Simulation summary

At the PBEsol level, Mg3CdZn3O7 (R3m) (+2.4% biaxial strain in the (0001) plane, other dimensions held) shows a calculated bandgap of 0.6 eV. According to HSE06, Al2In2NPAs2 (Amm2) has a calculated bandgap of 0.6 eV. According to r2SCAN, Cs2TlScCl6 (P4/mmm) has a calculated bandgap of 0.0 eV. At the PBEsol level, Sc3Cu2Cd (P4/mmm) shows a calculated bandgap of 0.0 eV. According to HSE12, Cu2Al3 (P-3m1) (+0.8% uniaxial strain along [1-100]) has a calculated bandgap of 0.0 eV. According to sX-LDA, BaCu2TiS4 (I222) (at 3 GPa) has a calculated bandgap of 1.6 eV. At the HSE06 level, Hg3STe2 (P1) shows a calculated bandgap of 1.9 eV. According to DD-r2SCANH, SrO (strontium oxide) (P63/mmc) has a calculated bandgap of 5.5 eV. Experiment gives SrO (Fm-3m) a band gap of 5.77 eV.